| Formula | Space group | Method | Result | experiment |
|---|---|---|---|---|
| HgI2 | Cmc21 | HSE06 with spin-orbit coupling | fraction of the CBM spin texture along a single axis (HSE06) 77 %; HSE06 spin-splitting energy ΔE at the CBM 11 meV; HSE06+SOC band gap 2.38 eV; HSE06 spin-splitting energy ΔE at the VBM 4 meV; linear-in-k spin-splitting parameter of the conduction band edge from HSE06 0.21 eV Å; HSE06-calculated overall uniaxial share of spin polarisation at the conduction band edge 77 % | band gap = 2.39 eV (β) |
| Zr2CN | R-3m | r²SCAN with the coupling to phonons | electronic heat capacity coefficient γ_el (r2SCAN functional) 3.50 mJ/(mol K²) | - |
| PdCsTe2 | C2/m | r²SCAN+rVV10 | total magnetic moment per atom 0.00 μ_B/atom | - |
| Ge3Sb2Te5I2 | P-3m1 | r²SCAN+D4 | ΔH_f -0.13 eV atom⁻¹ | - |
| YBO2Se | Cmc21 | r2SCAN | incompressibility 57 GPa | - |
| Au3RbCs2P2 | R-3m | r²SCAN+rVV10 | average volume per atom 30.8 Å^3/atom | - |
| InTcTi2 | P4/mmm | r2SCAN | average volume per atom 16.8 Å^3/atom | - |
| RuZr5 | P4/mmm | r²SCAN+rVV10 | ΔH_f -0.19 eV atom⁻¹ | - |
| Li2TiCl6 | P-31m | r²SCAN+rVV10 | density 2.41 g cm⁻³; E_coh per atom 3.78 eV atom⁻¹ | - |
| InPb2TlS4 | Cmmm | r²SCAN+rVV10 | density 7.12 g cm⁻³; E_coh per atom 3.60 eV atom⁻¹ | - |
| TmTl | Pm-3m | r2SCAN | density 11.99 g cm⁻³; ΔE vs. competing phases 26 meV/atom; DOS at the Fermi level 0.72 per eV per atom | - |
| CrNdSrO4 | I4mm | r²SCAN+U | ΔH_f -3.14 eV atom⁻¹ | - |
| CaB2O2S2 | R-3 | r2SCAN | density 2.15 g cm⁻³; ΔE vs. competing phases 32 meV/atom; E_coh per atom 5.72 eV atom⁻¹ | - |
| NbGaSr2O6 | R-3 | r²SCAN+rVV10 | total magnetic moment per atom 0.00 μ_B/atom | - |
| LaRu2GeSi | I4mm | r2SCAN | phonon-limited resistivity at 300 K along the most conductive direction (r2SCAN) 10.79 μΩ cm; ρ_max/ρ_min over crystal directions in r2SCAN 2.55; r2SCAN electron-phonon resistivity at 77 K in the Ziman approximation 2.83 μΩ cm; temperature coefficient of the phonon-limited resistivity at 300 K in r2SCAN 0.37 % per K; Drude scattering time τ at 300 K 16.2 fs; ħω_p (r²SCAN) 4.08 eV | - |
| Si2ON2 | C2/c | r2SCAN | conduction-band density of states effective mass 1.15 m_e; effective electron mass m_n* in the direction of lowest mass 0.55 m_e; largest principal value of the conduction-band effective mass tensor 1.06 m_e; energy of the next band above the CBM at the same k-point, relative to the CBM 1.76 eV; DOS effective mass m_d* for holes 3.44 m_e; minimum eigenvalue of the hole effective-mass tensor 0.72 m_e | - |